DFT results

r2SCAN predicts that orthorhombic Al₂Ga₂PAs₃ (#38) (remark: doubtful: it includes the strain energy of another functional's geometry) has an energy of mixing from Ga4PAs3 and Al4PAs3 in the Amm2 structure of 3.975 meV/atom.